the reaction MoF5* → MoF4* + F* on Si-terminated tetragonal MoSi2(112) precovered with 19.4 Mo per nm² (1.24 nm² cell) was studied in optB88-vdW//rev-vdW-DF2 (remark: the same calculation in rev-vdW-DF2 missed its lab check on clean surfaces' barriers; the surface itself rearranges; an adsorbed state may be short-lived; it may split as it lands; the barrier may be far too high, as the top wasn't joined to the reactant; no saddle, as the path falls straight to the products; further bonds break past the saddle), where its energy of the proposed path's top above the adsorbed reactant equals 0.53 eV.

TaCl$_{5}$* → TaCl$_{4}$* + Cl* on the Si-terminated TaSi$_{2}$(10$\bar{1}$2) surface with 3.9 N(CH$_{3}$)$_{2}$/nm² preadsorbed (1.53 nm² cell) was studied in rev-vdW-DF2 (remark: this method missed its lab check on clean surfaces' barriers; the layer rearranges into a higher form than its reference, and a lower one may exist; the barrier may be far too high, as the top wasn't joined to the reactant; no saddle, as the path falls straight to the products), where its energy of the proposed path's top above the adsorbed reactant equals 1.26 eV and its energy of the proposed path's top relative to the gas-phase reactant equals 0.60 eV.

SiHI* dissociation to SiH* + I* on the Ti$_{5}$Si$_{3}$(0001) surface exposing both Si and Ti was studied in r2SCAN+rVV10//rev-vdW-DF2 (remark: the same calculation in rev-vdW-DF2 missed its lab check; run without spin, with rev-vdW-DF2's change with spin added; the program warned about an electronic state; the barrier may be far too high, as the top wasn't joined to the reactant; no saddle, as the path falls straight to the products), where its energy of the proposed path's top above the adsorbed reactant equals 0.89 eV.

the reaction Rh(C2H4)2(Cp)* → Rh(C2H4)2* + (Cp)* on Rh(211) precovered with 11.2 H per nm² (1.78 nm² cell) was studied in optB88-vdW//rev-vdW-DF2 (remark: the same calculation in rev-vdW-DF2 missed its lab check on clean surfaces' barriers; an adsorbate's ring lies on the surface, and has nearly left its metal; an adsorbed state may be short-lived; no saddle, as the path falls straight to the products), where its energy of the proposed path's top above the adsorbed reactant equals 0.17 eV.

the reaction Ru(Me-amd)2(CO)2* → Ru(Me-amd)2(CO)* + CO* on Ru(10-15) precovered with 5.9 Si per nm² (1.69 nm² cell, Me-amd: N,N'-dimethylacetamidinate) was studied in RPBE//rev-vdW-DF2 (remark: an adsorbed state may be short-lived; no saddle, as the path falls straight to the products; the reactant is unbound in this method, so this means little; the top lies below the separated reactants or products), where its energy of the proposed path's top above the adsorbed reactant equals -0.31 eV.

the reaction Al(N(CH3)2)2(Me-amd)* → Al(N(CH3)2)2* + Me-amd* on Al-terminated Ni2Al3(10-11) (Me-amd: N,N'-dimethylacetamidinate) was studied in r2SCAN+rVV10//rev-vdW-DF2 (remark: the same calculation in rev-vdW-DF2 missed its lab check; the barrier may be far too high, as the path may not begin at the reactant's lowest pose; no saddle, as the path falls straight to the products), where its energy of the proposed path's top above the adsorbed reactant equals 0.51 eV and its energy of the proposed path's top relative to the gas-phase reactant equals -2.91 eV.

Within r2SCAN+rVV10//rev-vdW-DF2, the reaction Mo((CH3)3CN)2Cl2* → Mo((CH3)3CN)2Cl* + Cl* on Mo(110) precovered with 9.1 NH per nm² (1.75 nm² cell) (remark: the same calculation in rev-vdW-DF2 missed its lab check on clean surfaces' barriers; the layer rearranges into a higher form than its reference, and a lower one may exist; the layer has a lower arrangement that the search missed; the barrier may be far too high, as the path may not begin at the reactant's lowest pose; no saddle was found on the path) is found to have an energy of the proposed path's top above the adsorbed reactant of 0.44 eV.

Within r2SCAN+rVV10//rev-vdW-DF2, the reaction Al(CH3)(Cp)* → Al(CH3)* + (Cp)* on Al-terminated NiAl(100) (remark: the same calculation in rev-vdW-DF2 missed its lab check; an adsorbate's ring lies on the surface, and has nearly left its metal; no saddle, as the path falls straight to the products; the top lies below the separated reactants or products) is found to have an energy of the proposed path's top above the adsorbed reactant of -0.10 eV.

Within optB88-vdW//rev-vdW-DF2, the reaction RuF5* → RuF4* + F* on Ru/Si-terminated CsCl-type RuSi(110) precovered with 10.3 F per nm² (0.97 nm² cell) (remark: the same calculation in rev-vdW-DF2 missed its lab check on clean surfaces' barriers; the surface itself rearranges; the layer rearranges into a lower form than its reference; an adsorbed state may be short-lived; the layer has a lower arrangement that the search missed; counts from the reactant's rearranged layer; the top may be too high, as its layer is in a higher form than the reactant's; the search may have missed a lower arrangement of the layer; may include a further rebuilding of the surface; the layer is metastable; no saddle was found on the path) is found to have an energy of the proposed path's top above the adsorbed reactant of 0.44 eV.

the reaction Pt(CH3)3(Cp)* → Pt(cyclo[CCHCHCHCH])(CH3)3* + H* on Si-terminated PtSi(011) (axes b < a < c) precovered with 15.8 Si per nm² (1.58 nm² cell) was studied in RPBE//rev-vdW-DF2 (remark: the search may have missed a lower arrangement of the layer; the barrier may be far too high, as the top wasn't joined to the reactant; no saddle, as the path falls straight to the products; the reactant is unbound in this method, so this means little), where its energy of the proposed path's top above the adsorbed reactant equals 0.85 eV.

OOH* dissociation to OH* + O* at the (111) surface of platinum was studied in RPBE//rev-vdW-DF2 (remark: no saddle was found on the path), where its energy of the proposed path's top above the adsorbed reactant equals 0.01 eV.

the reaction Cu(P(CH3)3)(acac)* → Cu(P(CH3)3)* + acac* on Al/Cu-terminated θ-CuAl2(101) (acac: acetylacetonate) was studied in RPBE//rev-vdW-DF2 (remark: no saddle, as the path falls straight to the products), where its energy of the proposed path's top above the adsorbed reactant equals 0.19 eV and its energy of the proposed path's top relative to the gas-phase reactant equals -0.71 eV.